Computed values

DD-RSH-CAM gives a W dopant on a Nb site (WNb) in cation-ordered rock-salt trilithium niobate a (1+/0) thermodynamic transition level above the valence band edge of 5.08 eV, a (1+/0) thermodynamic transition level below the conduction band edge of 2.29 eV, a (0/1−) thermodynamic transition level above the valence band edge of 6.04 eV and a (0/1−) thermodynamic transition level below the conduction band edge of 1.33 eV.

HSE06 gives a Se antisite on the Zn site (SeZn) in Zn3Se2S (No. 9) (site 4a at 0.0 0.24 0.51) (remark: further charges may be stable) a (2+/1+) thermodynamic transition level above the valence band edge of 0.19 eV, a (2+/1+) thermodynamic transition level below the conduction band edge of 2.49 eV, a (1+/0) thermodynamic transition level above the valence band edge of 0.69 eV, a (1+/0) thermodynamic transition level below the conduction band edge of 1.98 eV, a (0/2−) thermodynamic transition level above the valence band edge of 1.99 eV and a (0/2−) thermodynamic transition level below the conduction band edge of 0.68 eV.

r2SCAN+rVV10 with HSE06 band edges gives a K antisite on the Cd site (KCd) in CdKSb (No. 129) a (0/1−) thermodynamic transition level above the valence band edge of 0.03 eV and a (0/1−) thermodynamic transition level below the conduction band edge of 0.34 eV.

HSE06 gives N vacancy in InAlN2 (Pmc21) (site 2a at 0 0.19 0.59) (remark: further charges may be stable) a (3+/1+) thermodynamic transition level above the valence band edge of 0.37 eV, a (3+/1+) thermodynamic transition level below the conduction band edge of 2.14 eV, a (1+/0) thermodynamic transition level above the valence band edge of 2.48 eV and a (1+/0) thermodynamic transition level below the conduction band edge of 0.03 eV.

HSE06 predicts that the Li–Mg complex (Li_i–Mg_Hf) in monoclinic hafnium dioxide (remark: the host may rearrange around Mg_Hf–Li_i(+1)) has a (1+/1−) thermodynamic transition level above the valence band edge of 0.99 eV and a (1+/1−) thermodynamic transition level below the conduction band edge of 4.70 eV.

HSE06 gives the Mg–Be complex (MgGa–BeGa) in β-gallia (No. 12) (remark: the host may rearrange around Be_Ga–Mg_Ga(+1)) a (1+/0) thermodynamic transition level above the valence band edge of 0.59 eV and a (1+/0) thermodynamic transition level below the conduction band edge of 3.59 eV.

DD-RSH-CAM gives a Cl dopant on a S site (ClS) in TiBa3S5 (No. 140) (site 4c at 0 0 0) a (1+/0) thermodynamic transition level above the valence band edge of 2.62 eV and a (1+/0) thermodynamic transition level below the conduction band edge of 0.10 eV.

r2SCAN+rVV10 with HSE06 band edges gives interstitial Sn (Sn_i) in 2H-tin(IV) sulfide (remark: further charges may be stable) a (4+/3+) thermodynamic transition level above the valence band edge of 0.63 eV, a (4+/3+) thermodynamic transition level below the conduction band edge of 1.69 eV, a (3+/2+) thermodynamic transition level above the valence band edge of 0.74 eV, a (3+/2+) thermodynamic transition level below the conduction band edge of 1.58 eV, a (2+/0) thermodynamic transition level above the valence band edge of 1.85 eV and a (2+/0) thermodynamic transition level below the conduction band edge of 0.47 eV.